We ran PBEsol on Y4Sc2WO12 [P1] and found that its static dielectric constant is 25.7. When Rb$_2$PdF$_2$IBr [Pm, #6] is calculated with r2SCAN+D3(BJ) (remark: doubtful), the static dielectric constant is 6.7. When CaS3 [P-421m] is calculated with r2SCAN+D3(BJ), the static dielectric constant is 18.3. When CdZn$_2$Se$_3$ [Imm2, #44] is calculated with PBEsol (remark: doubtful), the static dielectric constant is 10.8. When CdBe5S4Te2 [P3m1] is calculated with PBEsol (remark: doubtful), the static dielectric constant is 8.7. When NaAlGeO$_4$ [I$\bar{4}$, #82] is calculated with r2SCAN, the static dielectric constant is 5.7. When Ca$_2$Ga$_4$SO$_7$ [R3m, #160] is calculated with r2SCAN+D3(BJ)-ATM, the static dielectric constant is 20.7. We ran PBEsol on wurtzite-kesterite copper zinc silicon sulfide (under biaxial strain of +2.4% in the (100) plane) and found that its static dielectric constant is 9.9. When Zn$_6$TeS$_4$Se [Cm, #8] is calculated with PBEsol, the static dielectric constant is 9.7. When ordered LiMg$_{0.5}$Zn$_{0.5}$N [R3m, #160] ([11$\bar{2}$0], [1$\bar{1}$00] shear strain component = +4.5%) is calculated with r2SCAN, the static dielectric constant is 12.2. We ran PBEsol on BeCd$_3$S$_2$Se$_2$ [R3m, #160] (under biaxial strain of +1% in the (10$\bar{1}$0) plane, other dimensions fixed) (remark: doubtful) and found that its static dielectric constant is 10.6. We ran r2SCAN+D3(BJ)-ATM on Cs2HfCl6 [Fm-3m] and found that its static dielectric constant is 5.6. We ran PBEsol on SnTiSi$_2$O$_7$ [C2, #5] and found that its static dielectric constant is 36.9. We ran r2SCAN on ordered In$_{0.2}$Ga$_{0.4}$Al$_{0.4}$Sb [Cm, #8] (remark: doubtful) and found that its static dielectric constant is 14.5. We ran PBEsol on BaSrAuP [F$\bar{4}$3m, #216] (remark: doubtful) and found that its static dielectric constant is 39.5. We ran r2SCAN on AgInCl4 [I-4] and found that its static dielectric constant is 5.7.